DFT results

1. BaAg2Au3 (Cmcm): r2SCAN 5d-projected local density of states at the Fermi level per eV per barium atom 0.37, 4d-projected local density of states at the Fermi level per eV per silver atom 0.052, 5d-projected local density of states at the Fermi level per eV per gold atom 0.057
2. FePtCl6 (C2/c, monoclinic): HSE06 calculated band gap 2.14 eV
3. Pt3Cu4Au (I4/mmm): r2SCAN calculated band gap 0.00 eV
4. Zr2Zn (I4/mmm, tetragonal): r2SCAN (remark: metallic, and in good metals electrons carry most of the heat) carrier thermal conductivity at 300 K according to the Wiedemann–Franz law 14 W/m·K, B/G 2.34, longitudinal sound velocity 4.92 km/s, shear-wave speed c_s 2.57 km/s, average sound speed v_avg 2.87 km/s, Debye temperature θ_D 313 K, κ_min 0.75 W/m·K
5. La2RhGa8 (P4/mmm): r2SCAN minimum Rh–Ga interatomic distance 2.57 Å, smallest gallium–gallium separation d_min 2.63 Å, minimum La–Ga interatomic distance 3.11 Å
6. Fe6AlSn (P4/mmm, tetragonal): r2SCAN unscreened plasma energy of the conduction electrons 5.82 eV, minimum unscreened plasma energy over polarizations 5.60 eV, plasmonic quality factor −ε_1/ε_2 at 633 nm 0.25, solar absorptance of an opaque sample 38 %, light transmittance τ_v of a 10 nm layer 29 %, mean imaginary dielectric constant ε₂ due to interband transitions at wavelengths of 800 to 2500 nm 24
7. Na2NpBr6 (P42/mnm, tetragonal): r2SCAN+U magnetization M 0.00 μB per atom
8. La6CP2Se3 (C2/m): r2SCAN+rVV10 formation energy per atom -1.82 eV per atom
9. AgSbTeSe (Cm, monoclinic): r2SCAN+rVV10 V_zz(Te) -36.1 ×10²¹ V/m², EFG asymmetry parameter η at the Te site 0.10, V_zz(Se) 26.6 ×10²¹ V/m², EFG asymmetry parameter η at the Se site 0.10
10. Ca2Zn (I4/mmm): r2SCAN ε″ (interband, 0.5 eV) 61, ε″ (interband, 0.75 eV) 28, ε″ (interband, 1 eV) 18, ε″ (interband, 1.25 eV) 14, ε″ (interband, 1.5 eV) 14, ε″ (interband, 2 eV) 5.2
11. Eu2GeO4(CO3) (P-1, triclinic): r2SCAN number of electrons in occupied 5d states per Eu atom 1.1, centroid of the occupied Eu 5d PDOS (E_VBM = 0) -3.34 eV, number of electrons in occupied 4f states per Eu atom 6.2, centroid of the occupied Eu 4f PDOS (E_VBM = 0) -1.11 eV, number of electrons in occupied 4s states per Ge atom 0.5, centroid of the occupied Ge 4s PDOS (E_VBM = 0) -6.89 eV
12. CaLaRhCu (Amm2): r2SCAN formation energy per atom -0.43 eV per atom
13. CsK2(CO3)2 (C2/m, monoclinic): HSE06 highest O on-site moment magnitude within atom-centered spheres 0.12 Bohr magnetons
14. BaMgCuGe2 (I-4m2, tetragonal): r2SCAN optical reflectivity R at 450 nm 44 %, optical reflectivity R at 550 nm 45 %, optical reflectivity R at 633 nm 44 %, optical reflectivity R at 650 nm 44 %
15. Y4C2SeS (P-6m2): r2SCAN splitting of the top two valence bands 0.00 eV
16. ordered Rb1.5Na0.5WO4 (P-3m1, trigonal): GW (G0W0@r2SCAN) calculated E_g^dir 7.68 eV, quasiparticle renormalization factor Z at the VBM 0.78, QP weight at the CBM 0.87, calculated E_g^SOC 7.64 eV, calculated direct band gap with SOC 7.65 eV